Calculated properties

HfO₂(1̄11) (monoclinic, hydroxylated, 2.3 terminal OH nm⁻² + 2.3 bridging OH nm⁻²), surface Hf atom (bonded to 6 O, and to Cl of the adsorbate; 1.6 Å below the adsorbate-free surface's top heavy atom) beside intact adsorbed HfCp2Cl2, coverage = 0.76/nm2 | PBEsol ΔSCF on r2SCAN+rVV10 geometries (remark: its lab check passed, but had no case like this; less sure for a transition metal in a compound) | Hf 4f7/2 chemical shift referenced to the substrate's own Hf 4f7/2 line 0.12 eV